{"formula": "NaAsSeS", "sg": "Cc", "xc": "rev-vdW-DF2", "V/N [Å^3/atom]": 24.3}
{"formula": "GdIrSn", "sg": "P-62m", "xc": "PBE", "E_f [eV atom⁻¹]": -0.82}
{"formula": "monoclinic Al1 Rb1 S2", "sg": "C2/c, No. 15", "xc": "G0W0 with the Bethe-Salpeter equation (from r2SCAN)", "theoretical optical bandgap at the G0W0/BSE level [eV]": 5.08, "lowest zero-momentum exciton energy EX (G0W0/BSE) [eV]": 5.08, "theoretical Eb of the optical-gap exciton [eV]": 0.47}
{"formula": "trigonal Mg2 O3 V1", "sg": "P-3m1, No. 164", "xc": "r²SCAN", "theoretical direct band gap [eV]": 2.28}
{"formula": "trigonal Mg4 Si1 Te2", "sg": "P3m1, No. 156", "xc": "r2SCAN+rVV10", "total magnetic moment per atom [μ_B/atom]": 0.00}
{"formula": "NaCeS2", "sg": "R-3m", "xc": "PBE", "bulk modulus K [GPa]": 38}
{"formula": "tetragonal Al3 La1 Li1", "sg": "I4mm, No. 107", "xc": "r²SCAN", "bulk modulus K [GPa]": 60}
{"formula": "rhombohedral Be1 Cr12 Ge1 O21", "sg": "R3, No. 146", "case": "gap: own, wavelength: 589, thickness: 500", "xc": "r2SCAN+U with independent particles and r2SCAN+U's gap, where absorption reaches 1 per μm", "remark": "by direct transitions alone, 0.24 eV above the indirect gap", "photon energy at α = 1 × 10⁴ cm⁻¹ [eV]": 2.82}
{"formula": "ZrNi4Al8", "sg": "I4/mmm", "xc": "PBEsol, at 300 K with vibrations", "atomic volume at 300 K with phonon contributions (PBEsol) [Å^3/atom]": 13.86}
{"formula": "rhombohedral Cl1 H3 O1", "sg": "R3m, No. 160", "xc": "r2SCAN+D4", "crystal density [g/cm^3]": 1.61, "signed distance to the hull of all other phases (positive above) [meV atom⁻¹]": -30}
{"formula": "hexagonal C1 P3 V5", "sg": "P6_3/mcm, No. 193", "xc": "PBE", "crystal density [g/cm^3]": 5.72, "signed distance to the hull of all other phases (positive above) [meV atom⁻¹]": 57, "cohesive energy of the solid [eV atom⁻¹]": 5.77, "Fermi-level density of states [per eV per atom]": 0.80}
{"formula": "cubic H3 K1 V1", "sg": "Pm-3m, No. 221", "xc": "PBE", "crystal density [g/cm^3]": 2.62, "signed distance to the hull of all other phases (positive above) [meV atom⁻¹]": 162, "cohesive energy of the solid [eV atom⁻¹]": 2.66}
{"formula": "orthorhombic Fe1 Mg1 Ni1 O4", "sg": "Imma, No. 74", "xc": "r2SCAN+U", "E_f [eV atom⁻¹]": -1.79}
{"formula": "triclinic ordered NbI2.25Cl0.75", "sg": "P1, No. 1", "xc": "r2SCAN+D4", "V/N [Å^3/atom]": 31.8}
{"formula": "monoclinic Cl3 Mo1 S1", "sg": "C2/c, No. 15", "xc": "PBE", "largest atomic magnetic moment [μB]": 0.74, "net magnetization [T]": 0.00, "lowest energy among non-FM spin configurations, referenced to FM [meV per magnetic atom]": -16}
{"formula": "monoclinic Nb9 Se1", "sg": "C2/m, No. 12", "xc": "r2SCAN+rVV10", "crystal density [g/cm^3]": 8.52, "signed distance to the hull of all other phases (positive above) [meV atom⁻¹]": 50, "cohesive energy of the solid [eV atom⁻¹]": 6.51, "Fermi-level density of states [per eV per atom]": 0.90}